First-principles data

According to GGA-PBEsol, SnRh₇ (space group Fm3̄m) has a bulk elastic modulus of 264 GPa.

According to MACE-MPA-0 (machine-learned potential), GaZnY₂ (space group P4/mmm) has a bulk elastic modulus of 65 GPa.

According to MACE-MPA-0 (machine-learned potential), CdGe2ZnO4 (space group Pm) (remark: doubtful: the cell is unstable against strain in DFT) has a bulk elastic modulus of 37 GPa.

At the MACE-MPA-0 (machine-learned potential) level, TaTiHfN₃ (space group I4mm) shows a bulk elastic modulus of 291 GPa.

At the GGA-PBEsol level, In2AgZn (space group Pm) shows a bulk elastic modulus of 63 GPa.

At the r2SCAN+D3(BJ) level, In₂La₂Se₅S (space group Cm) shows a bulk elastic modulus of 34 GPa.

According to MACE-MPA-0 (machine-learned potential), AlNiRh₂ (space group P4/mmm) has a bulk elastic modulus of 203 GPa.

At the MACE-MPA-0 (machine-learned potential) level, ZnIrSr₂ (space group R3m) shows a bulk elastic modulus of 25 GPa.